First-principles data

At the LAK on r²SCAN geometries level, an O atom (bonded to 2 Ga and 1 Zn; 3.61 Å from the defect) at interstitial H (charge -1; as a hydroxyl; nearest metals Ga at 2.4 Å, Ga at 2.5 Å, Ga at 2.9 Å, Ga at 3.0 Å and Ga at 3.2 Å) in amorphous gallium zinc oxide with an atomic Ga:Zn ratio of 5:1 (remark: such values missed their lab check; a learned potential made the glass; metals trap two of the electrons; includes a lasting rearrangement of the glass) shows a ¹⁷O C_Q of 4.26 MHz.